{"compound": "MoTe2", "system": "2D sheet", "method": "DFT (LDA)", "E_vac − E_CBM [eV]": 3.91}
{"compound": "InS", "system": "2D sheet, bilayer, parallel stacking, S over S", "method": "PBE+D3(BJ)", "E_vac − E_CBM [eV]": 4.63}
{"compound": "PtSSe", "system": "sheet, two layers, turned 180°, Se over Se", "method": "PBE+D3(BJ)", "remark": "doubtful", "E_vac − E_CBM [eV]": 5.15}
{"compound": "PbI2", "system": "2D sheet, two monolayers stacked with a 180° twist, iodine above iodine", "method": "DFT (LDA)", "E_vac − E_CBM [eV]": 4.03}
{"compound": "ordered GaSe0.5S0.5", "system": "2D sheet, double layer, interlayer rotation 180°, Se at the Ga top site", "method": "DFT-r2SCAN", "remark": "doubtful", "E_vac − E_CBM [eV]": 4.09}
{"compound": "SbBiSeTe2", "system": "2D sheet", "method": "PBE+D3", "E_vac − E_CBM [eV]": 4.52}
{"compound": "GaSe", "system": "2D sheet, two monolayers stacked with a 180° twist, selenium above selenium", "method": "DFT-HSE06", "E_vac − E_CBM [eV]": 3.54}
{"compound": "HfSe2", "system": "sheet", "method": "PBE+D3(BJ)", "E_vac − E_CBM [eV]": 5.47}
{"compound": "WSeTe", "system": "sheet, two layers, turned 180°, Te over Se", "method": "DFT-HSE06", "remark": "doubtful", "E_vac − E_CBM [eV]": 4.40}
{"compound": "MoS2", "system": "2D sheet, double layer, interlayer rotation 180°, S at the Mo top site", "method": "DFT-HSE06", "E_vac − E_CBM [eV]": 4.09}
{"compound": "ordered InSe0.5S0.5", "system": "2D sheet, double layer, interlayer rotation 180°, Se at the S top site", "method": "HSE06@PBE", "remark": "doubtful", "E_vac − E_CBM [eV]": 4.61}
{"compound": "CdF2", "system": "sheet, two layers, turned 180°, F over F", "method": "HSEsol", "E_vac − E_CBM [eV]": 4.81}
{"compound": "ordered In0.5Ga0.5S0.5Te0.5", "system": "2D sheet, double layer, interlayer rotation 180°, S at the Ga top site", "method": "r2SCAN+D3(BJ)-ATM", "remark": "doubtful", "E_vac − E_CBM [eV]": 3.50}
{"compound": "Al2SeS", "system": "sheet", "method": "r2SCAN+D4", "E_vac − E_CBM [eV]": 3.92}
{"compound": "GeSSe", "system": "2D sheet, parallel bilayer, Se-on-Ge stacking", "method": "HSE03", "remark": "doubtful: the step to a band edge, which was taken from another method's bands, may not hold here", "E_vac − E_CBM [eV]": 6.00}
{"compound": "Bi2SSe2", "system": "2D sheet", "method": "PBEsol+D3(BJ)", "E_vac − E_CBM [eV]": 4.85}
{"compound": "TiS2", "system": "2D sheet, bilayer, parallel stacking, S over S", "method": "vdW-DF2", "E_vac − E_CBM [eV]": 5.92}
{"compound": "CrPCl", "system": "2D sheet, double layer, interlayer rotation 180°, P at the Cr top site", "method": "r2SCAN+rVV10", "remark": "doubtful", "E_vac − E_CBM [eV]": 6.64}
{"compound": "CdI2", "system": "2D sheet, bilayer, 180° twist, I above subsurface I", "method": "DFT-PBE", "E_vac − E_CBM [eV]": 3.91}
{"compound": "InTe", "system": "2D sheet, bilayer, parallel stacking, Te over Te", "method": "PBE+D3", "E_vac − E_CBM [eV]": 3.98}
{"compound": "PbSe", "system": "2D sheet", "method": "DFT (LDA)", "remark": "doubtful", "E_vac − E_CBM [eV]": 4.43}
{"compound": "Sb2Se2Te", "system": "2D sheet, bilayer, parallel stacking, Se over Se", "method": "PBE+D3", "remark": "doubtful", "E_vac − E_CBM [eV]": 3.98}
{"compound": "MoSe2", "system": "sheet, two layers, turned 180°, Se over a hollow", "method": "PBE+D2", "E_vac − E_CBM [eV]": 3.91}
{"compound": "Cd2AsI", "system": "2D sheet, double layer, interlayer rotation 180°, I at the As top site", "method": "PBE+D3(BJ)", "remark": "doubtful", "E_vac − E_CBM [eV]": 4.00}
{"compound": "ordered HfNI0.5Br0.5", "system": "2D sheet", "method": "r2SCAN+rVV10", "remark": "doubtful", "E_vac − E_CBM [eV]": 4.35}
{"compound": "Sb2SSeTe", "system": "sheet, two layers, turned 180°, Te over Sb", "method": "PBE+D3(BJ)", "remark": "doubtful", "E_vac − E_CBM [eV]": 5.50}
{"compound": "PtSe2", "system": "sheet, two layers, parallel, Se over Pt", "method": "DFT (LDA)", "E_vac − E_CBM [eV]": 4.75}
{"compound": "BiSbSe3", "system": "sheet", "method": "rev-vdW-DF2", "E_vac − E_CBM [eV]": 5.17}
{"compound": "WTe2", "system": "2D sheet, bilayer, parallel stacking, Te over Te", "method": "SCAN", "E_vac − E_CBM [eV]": 3.58}
{"compound": "ordered GaTe0.5Se0.5", "system": "2D sheet, parallel bilayer, Te-on-Ga stacking", "method": "HSE06@PBE", "remark": "doubtful", "E_vac − E_CBM [eV]": 4.23}
{"compound": "PbBi2Te4", "system": "2D sheet, bilayer, parallel stacking, Te above subsurface Te", "method": "DFT (LDA)", "E_vac − E_CBM [eV]": 4.74}
{"compound": "PbSb2Te4", "system": "2D sheet, parallel bilayer, Te-on-Sb stacking", "method": "DFT-PBE", "E_vac − E_CBM [eV]": 4.30}